DFT results

compound, space group, case, method, remark, result
ordered CdS0.5Se0.5, #115, -, Stillinger-Weber (force field), -, volume 26.2 Å³ per atom
AlInO3, -, "ultrathin sheet, bilayer, one layer rotated by 180°, O over deeper-lying O", r2SCAN+D4, doubtful, work function 8.36 eV
HfSe2, -, ultrathin sheet, LDA, -, ionization potential 6.67 eV
AlPtCoTi, #47, -, PBEsol, -, volume 13.5 Å³ per atom